Calculated properties

r²SCAN+rVV10 gives the (110) surface plane of inverse perovskite CInSc3 a surface energy of 2.06 J m⁻². LDA gives the (011) surface plane of orthorhombic BNi3 (space group #62) (spin-unpolarized) a surface energy of 2.82 J m⁻². r²SCAN predicts that the (010) surface plane of monoclinic Ba8Ga8O19 (space group #12) (remark: perhaps lowered by a distortion) has a surface energy of 0.79 J m⁻². r²SCAN gives the (10-10) surface plane of hexagonal LaSi3Ta (space group #194) a surface energy of 1.38 J m⁻². r²SCAN gives the (20-23) surface plane of hexagonal GeN3Ti4 (space group #194) a surface energy of 1.89 J m⁻². r²SCAN gives the (11-1) surface of Fe8Ni (space group C2/m) a surface energy of 2.61 J m⁻². r²SCAN predicts that the (010) surface plane of orthorhombic In3N2Y7 (space group #65) has a surface energy of 0.66 J m⁻². r²SCAN predicts that the (110) surface plane of orthorhombic CuGaMg2S4 (space group #31) has a surface energy of 0.50 J m⁻². r²SCAN predicts that the (10-10) surface plane of hexagonal NTi (space group #194) has a surface energy of 1.96 J m⁻². r²SCAN+rVV10 gives the (101) surface plane of tetragonal Ag2MgS4Si (space group #121) a surface energy of 0.61 J m⁻². r²SCAN+rVV10 predicts that the (31-2) surface of SiBr2Cl2 (space group C2/c) has a surface energy of 0.10 J m⁻². r²SCAN+rVV10 gives the (110) surface plane of AuCu I a surface energy of 1.61 J m⁻². r²SCAN gives the (31-2) surface plane of monoclinic AlGe3Ni4 (space group #8) (spin-unpolarized) a surface energy of 1.56 J m⁻². r²SCAN+rVV10 predicts that the (210) surface plane of FeB-type CuLa has a surface energy of 1.10 J m⁻². r²SCAN gives the (112) surface plane of monoclinic Mg4Mo2O9 (space group #15) a surface energy of 1.06 J m⁻². r²SCAN+rVV10 gives the (001) surface plane of orthorhombic ordered BiTe0.5S2.5 (space group #59) (remark: perhaps lowered by a distortion) a surface energy of 0.28 J m⁻². r²SCAN+rVV10 gives the (101) surface plane of orthorhombic Cl4InNa (space group #60) a surface energy of 0.25 J m⁻². r²SCAN gives the (101) surface plane of orthorhombic AlFeHf (space group #63) a surface energy of 2.22 J m⁻². r²SCAN+rVV10 predicts that the (101) surface plane of tetragonal Al2CTe (space group #122) (remark: may be polar) has a surface energy of 1.35 J m⁻². r²SCAN predicts that the (014) surface plane of monoclinic ordered TiGe0.75Si0.25 (space group #11) has a surface energy of 1.23 J m⁻². r²SCAN+U gives the (13-1) surface plane of monoclinic MnO6Si2Zn (space group #15) a surface energy of 1.06 J m⁻². PBEsol gives the (131) surface plane of orthorhombic CdS2Y4 (space group #63) a surface energy of 1.07 J m⁻². r²SCAN predicts that the (010) surface plane of orthorhombic ordered Sc0.25Al0.75N (space group #38) has a surface energy of 2.15 J m⁻². r²SCAN gives the (100) surface plane of monoclinic MoNb5 (space group #12) a surface energy of 2.64 J m⁻². r²SCAN predicts that the (111) surface of Nd2Be2GeO7 (space group P-421m) has a surface energy of 1.58 J m⁻². r²SCAN gives the (101) surface plane of orthorhombic ordered Sr0.5Ca0.5CO3 (space group #26) a surface energy of 0.79 J m⁻². r²SCAN predicts that the (110) surface plane of cubic BeSe4Zn3 (space group #215) has a surface energy of 0.44 J m⁻². r²SCAN+rVV10 gives the (10-12) surface plane of hexagonal BiCuSr (space group #194) a surface energy of 0.81 J m⁻². r²SCAN gives the (101) surface plane of tetragonal HfSeSn (space group #129) a surface energy of 0.53 J m⁻². RPBE predicts that the (100) surface plane of monoclinic B2Ni5 (space group #15) (spin-unpolarized) has a surface energy of 2.19 J m⁻². r²SCAN predicts that the (211) surface plane of tetragonal B2NbTa2 (space group #127) has a surface energy of 3.28 J m⁻². RPBE gives the (041) surface plane of orthorhombic BaRhSn4 (space group #63) a surface energy of 0.42 J m⁻².